vapor-phase ligand metathesis of HfHI₃ with SiH₄ giving HfH₂I₂ and SiH₃I by transition-state theory with Eckart tunneling on ωB97M-V//ωB97X-D3(BJ) (remark: not checked against measurements) -> log10 of the rate constant in cm³ molecule⁻¹ s⁻¹ (100 °C, high-pressure limit) -26.9, log10 of the rate constant in cm³ molecule⁻¹ s⁻¹ (200 °C, high-pressure limit) -24.1, log10 of the rate constant in cm³ molecule⁻¹ s⁻¹ (300 °C, high-pressure limit) -22.3, log10 of the rate constant in cm³ molecule⁻¹ s⁻¹ (400 °C, high-pressure limit) -21.0
abstraction reaction NH₂ + Pt(acac)2 → NH₃ + Pt(CH₃C(O)CHC(CH₂)O)(acac) (gas phase), acac: acetylacetonate by transition-state theory with Eckart tunneling on PW6B95-D3(BJ)//ωB97X-D3(BJ) (remark: not checked against measurements) -> log10 of the rate constant in cm³ molecule⁻¹ s⁻¹ (100 °C, high-pressure limit) -14.9, log10 of the rate constant in cm³ molecule⁻¹ s⁻¹ (200 °C, high-pressure limit) -14.5, log10 of the rate constant in cm³ molecule⁻¹ s⁻¹ (300 °C, high-pressure limit) -14.2, log10 of the rate constant in cm³ molecule⁻¹ s⁻¹ (400 °C, high-pressure limit) -14.0
the gas-phase protolysis ZrCl4 + HN(CH3)2 → Zr(N(CH3)2)Cl3 + HCl by transition-state theory with Eckart tunneling on CCSD(T)//ωB97X-D3(BJ) (remark: the same calculation in ωB97M-V missed its lab check on rates; its basis overbinds saddles with such heavy atoms, so the barrier is probably too low) -> log10 of the rate constant in cm³ molecule⁻¹ s⁻¹ (100 °C, high-pressure limit) -21.0, log10 of the rate constant in cm³ molecule⁻¹ s⁻¹ (200 °C, high-pressure limit) -19.4, log10 of the rate constant in cm³ molecule⁻¹ s⁻¹ (300 °C, high-pressure limit) -18.4, log10 of the rate constant in cm³ molecule⁻¹ s⁻¹ (400 °C, high-pressure limit) -17.6
the gas-phase protolysis NiCp(NO) + HCl → NiCl(NO) + CpH by transition-state theory with Eckart tunneling on r2SCAN-D4//ωB97X-D3(BJ) (remark: the same calculation in ωB97M-V missed its lab check on rates; spin-contaminated; part of the path wasn't followed, so the barrier may be higher; a lower saddle may exist) -> log10 of the rate constant in cm³ molecule⁻¹ s⁻¹ (100 °C, high-pressure limit) -22.8, log10 of the rate constant in cm³ molecule⁻¹ s⁻¹ (200 °C, high-pressure limit) -20.4, log10 of the rate constant in cm³ molecule⁻¹ s⁻¹ (300 °C, high-pressure limit) -18.8, log10 of the rate constant in cm³ molecule⁻¹ s⁻¹ (400 °C, high-pressure limit) -17.7
oxygen-transfer redox reaction Co(CH₂CHCH₂)(CO)₂(g) + N₂O(g) → CoO(CH₂CHCH₂)(CO)₂(g) + N₂(g) by transition-state theory with Eckart tunneling on r2SCAN-D4//ωB97X-D3(BJ) (remark: the same calculation in ωB97M-V missed its lab check on rates; needs a change of spin, so may be far slower; another path, which needs no crossing of spins, may set the rate; a far lower saddle may exist) -> log10 of the rate constant in cm³ molecule⁻¹ s⁻¹ (100 °C, triplet path, high-pressure limit) -29.0, log10 of the rate constant in cm³ molecule⁻¹ s⁻¹ (200 °C, triplet path, high-pressure limit) -25.5, log10 of the rate constant in cm³ molecule⁻¹ s⁻¹ (300 °C, triplet path, high-pressure limit) -23.2, log10 of the rate constant in cm³ molecule⁻¹ s⁻¹ (400 °C, triplet path, high-pressure limit) -21.5
vapor-phase ligand metathesis of BCl₂CH₂CH₃ with Zn(C₂H₅)₂ giving BCl(CH₂CH₃)₂ and Zn(C₂H₅)Cl by transition-state theory with Eckart tunneling on PW6B95-D3(BJ)//ωB97X-D3(BJ) (remark: not checked against measurements) -> log10 of the rate constant in cm³ molecule⁻¹ s⁻¹ (100 °C, high-pressure limit) -17.2, log10 of the rate constant in cm³ molecule⁻¹ s⁻¹ (200 °C, high-pressure limit) -16.9, log10 of the rate constant in cm³ molecule⁻¹ s⁻¹ (300 °C, high-pressure limit) -16.7, log10 of the rate constant in cm³ molecule⁻¹ s⁻¹ (400 °C, high-pressure limit) -16.5
the gas-phase protolysis Si(CH3)3(N(CH3)2) + CH3C(O)OH → Si(CH3)3(OC(CH3)(O)) + HN(CH3)2 by transition-state theory with Eckart tunneling on PW6B95-D3(BJ)//ωB97X-D3(BJ) (remark: the same calculation in ωB97M-V missed its lab check on rates; overstated, as the saddle lies below the reactants) -> log10 of the rate constant in cm³ molecule⁻¹ s⁻¹ (100 °C, high-pressure limit) -18.5, log10 of the rate constant in cm³ molecule⁻¹ s⁻¹ (200 °C, high-pressure limit) -18.0, log10 of the rate constant in cm³ molecule⁻¹ s⁻¹ (300 °C, high-pressure limit) -17.7, log10 of the rate constant in cm³ molecule⁻¹ s⁻¹ (400 °C, high-pressure limit) -17.5
gas-phase proton-transfer reaction RhCl₃ + HBr → RhBrCl₂ + HCl by transition-state theory with Eckart tunneling on r2SCAN-D4//ωB97X-D3(BJ) (remark: the same calculation in ωB97M-V missed its lab check on rates; a ground state's spin is unsure; overstated, as the saddle lies below the reactants) -> log10 of the rate constant in cm³ molecule⁻¹ s⁻¹ (100 °C, high-pressure limit) -9.7, log10 of the rate constant in cm³ molecule⁻¹ s⁻¹ (200 °C, high-pressure limit) -10.1, log10 of the rate constant in cm³ molecule⁻¹ s⁻¹ (300 °C, high-pressure limit) -10.5, log10 of the rate constant in cm³ molecule⁻¹ s⁻¹ (400 °C, high-pressure limit) -10.8
gas-phase reaction MoH2Cp2 + HOSiH2OSiH2OH → MoH(OSiH2OSiH2OH)Cp2 + H2, path: direct proton transfer from the second OH; second reactant: a molecular model of a pair of neighbouring silanols; surface modeled: silica by transition-state theory with Eckart tunneling on ωB97M-V//ωB97X-D3(BJ) (remark: not checked against measurements) -> log10 of the rate constant in cm³ molecule⁻¹ s⁻¹ (100 °C, high-pressure limit) -38.3, log10 of the rate constant in cm³ molecule⁻¹ s⁻¹ (200 °C, high-pressure limit) -33.7, log10 of the rate constant in cm³ molecule⁻¹ s⁻¹ (300 °C, high-pressure limit) -30.6, log10 of the rate constant in cm³ molecule⁻¹ s⁻¹ (400 °C, high-pressure limit) -28.5
the gas-phase protolysis Co(EtCp)2 + HCOOH → Co(EtCp)(HCOO) + EtCpH, EtCpH: 1-ethylcyclopentadiene by transition-state theory with Eckart tunneling on ωB97M-V//ωB97X-D3(BJ) (remark: this method missed its lab check on rates; needs a change of spin, so may be far slower; another path, which needs no crossing of spins, may set the rate) -> log10 of the rate constant in cm³ molecule⁻¹ s⁻¹ (100 °C, quartet path, high-pressure limit) -20.4, log10 of the rate constant in cm³ molecule⁻¹ s⁻¹ (200 °C, quartet path, high-pressure limit) -19.1, log10 of the rate constant in cm³ molecule⁻¹ s⁻¹ (300 °C, quartet path, high-pressure limit) -18.3, log10 of the rate constant in cm³ molecule⁻¹ s⁻¹ (400 °C, quartet path, high-pressure limit) -17.6
gas-phase CH₄ activation by RhH(PF₃)₃ through oxidative addition to yield RhH₂(CH₃)(PF₃)₃ by transition-state theory with Eckart tunneling on ωB97M-V//ωB97X-D3(BJ) (remark: this method missed its lab check on rates; may be far slower at low pressure) -> log10 of the rate constant in cm³ molecule⁻¹ s⁻¹ (100 °C, high-pressure limit) -25.0, log10 of the rate constant in cm³ molecule⁻¹ s⁻¹ (200 °C, high-pressure limit) -22.4, log10 of the rate constant in cm³ molecule⁻¹ s⁻¹ (300 °C, high-pressure limit) -20.7, log10 of the rate constant in cm³ molecule⁻¹ s⁻¹ (400 °C, high-pressure limit) -19.4
gas-phase abstraction Cu(P(CH3)3)(acac) + Cl → Cu(CH3C(O)CHC(CH2)O)(P(CH3)3) + HCl, acac: acetylacetonate by transition-state theory with Eckart tunneling on ωB97M-V//ωB97X-D3(BJ) (remark: not checked against measurements; overstated, as the saddle lies below the reactants; the pair may be trapped as a complex) -> log10 of the rate constant in cm³ molecule⁻¹ s⁻¹ (100 °C, high-pressure limit) -10.1, log10 of the rate constant in cm³ molecule⁻¹ s⁻¹ (200 °C, high-pressure limit) -10.4, log10 of the rate constant in cm³ molecule⁻¹ s⁻¹ (300 °C, high-pressure limit) -10.6, log10 of the rate constant in cm³ molecule⁻¹ s⁻¹ (400 °C, high-pressure limit) -10.8
gas-phase ligand exchange MoH2(EtCp)2 + Al(CH3)3 → MoH(EtCp)2(CH3) + AlH(CH3)2 by transition-state theory with Eckart tunneling on r2SCAN-D4//ωB97X-D3(BJ) (remark: not checked against measurements) -> log10 of the rate constant in cm³ molecule⁻¹ s⁻¹ (100 °C, high-pressure limit) -35.7, log10 of the rate constant in cm³ molecule⁻¹ s⁻¹ (200 °C, high-pressure limit) -31.5, log10 of the rate constant in cm³ molecule⁻¹ s⁻¹ (300 °C, high-pressure limit) -28.7, log10 of the rate constant in cm³ molecule⁻¹ s⁻¹ (400 °C, high-pressure limit) -26.7
the gas-phase ligand exchange Ta((CH3)3CN)(N(CH3)2)3 + SiH2Cl2 → Ta((CH3)3CN)(N(CH3)2)2Cl + SiH2ClN(CH3)2 by transition-state theory with Eckart tunneling on PW6B95-D3(BJ)//ωB97X-D3(BJ) (remark: not checked against measurements; overstated, as the saddle lies below the reactants) -> log10 of the rate constant in cm³ molecule⁻¹ s⁻¹ (100 °C, high-pressure limit) -15.8, log10 of the rate constant in cm³ molecule⁻¹ s⁻¹ (200 °C, high-pressure limit) -16.0, log10 of the rate constant in cm³ molecule⁻¹ s⁻¹ (300 °C, high-pressure limit) -16.0, log10 of the rate constant in cm³ molecule⁻¹ s⁻¹ (400 °C, high-pressure limit) -16.1
gas-phase oxygen transfer Rh(hfac)(CO)2 + N2O → RhO(hfac)(CO)2 + N2, hfac: hexafluoroacetylacetonate by transition-state theory with Eckart tunneling on ωB97M-V//ωB97X-D3(BJ) (remark: this method missed its lab check on rates; needs a change of spin, so may be far slower; a path in another spin may be far faster; a far lower saddle may exist) -> log10 of the rate constant in cm³ molecule⁻¹ s⁻¹ (100 °C, triplet path, high-pressure limit) -43.5, log10 of the rate constant in cm³ molecule⁻¹ s⁻¹ (200 °C, triplet path, high-pressure limit) -37.0, log10 of the rate constant in cm³ molecule⁻¹ s⁻¹ (300 °C, triplet path, high-pressure limit) -32.8, log10 of the rate constant in cm³ molecule⁻¹ s⁻¹ (400 °C, triplet path, high-pressure limit) -29.7
SiH₂Cl₂ silylation of the tantalum precursor Ta((CH₃)₃CN)(N(CH₃)₂)3 in the gas phase, forming Ta((CH₃)₃CN)(N(CH₃)₂)2(SiHCl₂) and releasing HN(CH₃)₂ by transition-state theory with Eckart tunneling on ωB97M-V//ωB97X-D3(BJ) (remark: not checked against measurements) -> log10 of the rate constant in cm³ molecule⁻¹ s⁻¹ (100 °C, high-pressure limit) -27.8, log10 of the rate constant in cm³ molecule⁻¹ s⁻¹ (200 °C, high-pressure limit) -25.2, log10 of the rate constant in cm³ molecule⁻¹ s⁻¹ (300 °C, high-pressure limit) -23.5, log10 of the rate constant in cm³ molecule⁻¹ s⁻¹ (400 °C, high-pressure limit) -22.2
gas-phase proton-transfer reaction SiH₂Cl₂ + HBr → SiH₂BrCl + HCl by transition-state theory with Eckart tunneling on PW6B95-D3(BJ)//ωB97X-D3(BJ) (remark: the same calculation in ωB97M-V missed its lab check on rates) -> log10 of the rate constant in cm³ molecule⁻¹ s⁻¹ (100 °C, high-pressure limit) -32.5, log10 of the rate constant in cm³ molecule⁻¹ s⁻¹ (200 °C, high-pressure limit) -28.3, log10 of the rate constant in cm³ molecule⁻¹ s⁻¹ (300 °C, high-pressure limit) -25.5, log10 of the rate constant in cm³ molecule⁻¹ s⁻¹ (400 °C, high-pressure limit) -23.6
gas-phase proton-transfer reaction MoF₅ + H₂O₂ → Mo(OOH)F₄ + HF by transition-state theory with Eckart tunneling on PBE0-D3(BJ)//ωB97X-D3(BJ) (remark: the same calculation in ωB97M-V missed its lab check on rates) -> log10 of the rate constant in cm³ molecule⁻¹ s⁻¹ (100 °C, high-pressure limit) -14.4, log10 of the rate constant in cm³ molecule⁻¹ s⁻¹ (200 °C, high-pressure limit) -14.4, log10 of the rate constant in cm³ molecule⁻¹ s⁻¹ (300 °C, high-pressure limit) -14.4, log10 of the rate constant in cm³ molecule⁻¹ s⁻¹ (400 °C, high-pressure limit) -14.4
abstraction reaction IrCl(CO)₃ + SiCl₃ → Ir(CO)₃ + SiCl₄ in the gas phase by transition-state theory with Eckart tunneling on PW6B95-D3(BJ)//ωB97X-D3(BJ) (remark: not checked against measurements; overstated, as the saddle lies below the reactants; strong spin-orbit coupling is left out) -> log10 of the rate constant in cm³ molecule⁻¹ s⁻¹ (100 °C, high-pressure limit) -9.7, log10 of the rate constant in cm³ molecule⁻¹ s⁻¹ (200 °C, high-pressure limit) -10.3, log10 of the rate constant in cm³ molecule⁻¹ s⁻¹ (300 °C, high-pressure limit) -11.3, log10 of the rate constant in cm³ molecule⁻¹ s⁻¹ (400 °C, high-pressure limit) -11.9
gas-phase proton-transfer reaction WCl₄I + HI → WCl₃I₂ + HCl by transition-state theory with Eckart tunneling on CCSD(T)//ωB97X-D3(BJ) (remark: the same calculation in ωB97M-V missed its lab check on rates; strong spin-orbit coupling is left out; its basis overbinds saddles with such heavy atoms, so the barrier is probably too low) -> log10 of the rate constant in cm³ molecule⁻¹ s⁻¹ (100 °C, high-pressure limit) -16.0, log10 of the rate constant in cm³ molecule⁻¹ s⁻¹ (200 °C, high-pressure limit) -15.5, log10 of the rate constant in cm³ molecule⁻¹ s⁻¹ (300 °C, high-pressure limit) -15.2, log10 of the rate constant in cm³ molecule⁻¹ s⁻¹ (400 °C, high-pressure limit) -14.9
gas-phase proton-transfer reaction ZrCl₃F + HF → ZrCl₂F₂ + HCl by transition-state theory with Eckart tunneling on ωB97M-V//ωB97X-D3(BJ) (remark: this method missed its lab check on rates) -> log10 of the rate constant in cm³ molecule⁻¹ s⁻¹ (100 °C, high-pressure limit) -12.8, log10 of the rate constant in cm³ molecule⁻¹ s⁻¹ (200 °C, high-pressure limit) -12.8, log10 of the rate constant in cm³ molecule⁻¹ s⁻¹ (300 °C, high-pressure limit) -12.8, log10 of the rate constant in cm³ molecule⁻¹ s⁻¹ (400 °C, high-pressure limit) -12.8
gas-phase proton-transfer reaction Ti(CH₃)Cl₃ + HCOOH → Ti(HCOO)Cl₃ + CH₄ by transition-state theory with Eckart tunneling on r2SCAN-D4//ωB97X-D3(BJ) (remark: the same calculation in ωB97M-V missed its lab check on rates) -> log10 of the rate constant in cm³ molecule⁻¹ s⁻¹ (100 °C, high-pressure limit) -16.0, log10 of the rate constant in cm³ molecule⁻¹ s⁻¹ (200 °C, high-pressure limit) -15.9, log10 of the rate constant in cm³ molecule⁻¹ s⁻¹ (300 °C, high-pressure limit) -15.7, log10 of the rate constant in cm³ molecule⁻¹ s⁻¹ (400 °C, high-pressure limit) -15.6
abstraction IrH(PF₃)₄(g) + Cl(g) → Ir(PF₃)₄(g) + HCl(g) by transition-state theory with Eckart tunneling on ωB97M-V//ωB97X-D3(BJ) (remark: not checked against measurements; in ωB97M-V at 300 °C it's limited by collisions, so only an upper bound; overstated, as the saddle lies below the reactants; strong spin-orbit coupling is left out) -> log10 of the rate constant in cm³ molecule⁻¹ s⁻¹ (100 °C, high-pressure limit) -9.4, log10 of the rate constant in cm³ molecule⁻¹ s⁻¹ (200 °C, high-pressure limit) -9.4, log10 of the rate constant in cm³ molecule⁻¹ s⁻¹ (300 °C, high-pressure limit) -9.5, log10 of the rate constant in cm³ molecule⁻¹ s⁻¹ (400 °C, high-pressure limit) -9.7
gas-phase proton-transfer reaction PtF₆ + HI → PtF₅I + HF by transition-state theory with Eckart tunneling on r2SCAN-D4//ωB97X-D3(BJ) (remark: the same calculation in ωB97M-V missed its lab check on rates; in ωB97M-V at 300 °C it's limited by collisions, so only an upper bound; one step's saddle wasn't found in DFT; overstated, as the saddle lies below the reactants; strong spin-orbit coupling is left out) -> log10 of the rate constant in cm³ molecule⁻¹ s⁻¹ (100 °C, high-pressure limit) -9.6, log10 of the rate constant in cm³ molecule⁻¹ s⁻¹ (200 °C, high-pressure limit) -9.6, log10 of the rate constant in cm³ molecule⁻¹ s⁻¹ (300 °C, high-pressure limit) -9.5, log10 of the rate constant in cm³ molecule⁻¹ s⁻¹ (400 °C, high-pressure limit) -9.5